Calculated properties

amorphous InGaZnO_x (In/Ga/Zn molar ratio 2/1/2), O atom (bonded to 2 In and 1 Ga; 2.63 Å from the defect) at interstitial H (charge +1; as a hydroxyl; nearest metals Zn at 2.5 Å, Zn at 2.6 Å, In at 2.8 Å, In at 2.8 Å and In at 3.2 Å) / r2SCAN meta-GGA (remark: such values missed their lab check; a learned potential made the glass; includes a lasting rearrangement of the glass) / C_Q (e²qQ/h) of ¹⁷O 5.90 MHz / η<sub>Q</sub> 0.29
wurtzite GaN in P63mc, Zn on Ga's site next to a vacancy of Ga, charge -1, spin 3/2, about C1 symmetry, nucleus: Ga with 4 N at 1.93 to 1.95 Å, 5.16 Å from the atom with the most spin / HSE06 hybrid DFT (remark: the isotropic part lacks core polarization) / gallium-69 contact hyperfine constant -33.4 MHz / axial hyperfine coupling constant b of ⁶⁹Ga (with A∥ = a + 2b) 1.07 MHz